DFT results

monoclinic ordered PtS1.25Se0.75 (Pm)
functional: rVV10
energy of formation: -0.42 eV per atom

triclinic Lu3AgO6 (P-1)
functional: WC
remark: doubtful: it includes the strain energy of another functional's geometry
energy of formation: -2.81 eV per atom